According to r2SCAN+rVV10, BaSrPtAl in R3m has a ρλ along the worst axis of 58.9 ×10⁻¹⁶ Ω m² and a degree of transport spin polarisation of -34 %.

According to r2SCAN, Ta2MnFe3 in P63/mmc has a ρλ along the worst axis of 32.8 ×10⁻¹⁶ Ω m² and a degree of transport spin polarisation of 2 %.